First-principles data

| Compound | System | Functional | Result |
|---|---|---|---|
| gaseous Mo(CO)4(NH3) | name: amminetetracarbonylmolybdenum | ωB97M-V//ωB97X-D3(BJ) | Mo 4d character of the orbital vacated on vertical ionization 64 %; O 2p character of the orbital vacated on vertical ionization 20 %; C 2p character of the orbital vacated on vertical ionization 12 %; r.m.s. radius of the orbital that loses an electron on vertical ionisation 1.7 angstrom |
| gaseous Mo(CO)4(N2) | name: tetracarbonyl(dinitrogen)molybdenum | ωB97M-V//ωB97X-D3(BJ) | Mo 4d character of the orbital vacated on vertical ionization 69 %; O 2p character of the orbital vacated on vertical ionization 16 %; C 2p character of the orbital vacated on vertical ionization 9 %; r.m.s. radius of the orbital that loses an electron on vertical ionisation 1.8 angstrom |
| gaseous MoMe(CO)2 | name: dicarbonyl(methyl)molybdenum | ωB97M-V//ωB97X-D3(BJ) | Mo 4d character of the orbital vacated on vertical ionization 69 %; O 2p character of the orbital vacated on vertical ionization 14 %; C 2p character of the orbital vacated on vertical ionization 11 %; r.m.s. radius of the orbital that loses an electron on vertical ionisation 1.7 angstrom |
| gaseous MoClBr4 | name: tetrabromochloromolybdenum | ωB97M-V//ωB97X-D3(BJ) | Mo 4d character of the orbital vacated on vertical ionization 63 %; Br 4p character of the orbital vacated on vertical ionization 35 %; r.m.s. radius of the orbital that loses an electron on vertical ionisation 1.8 angstrom |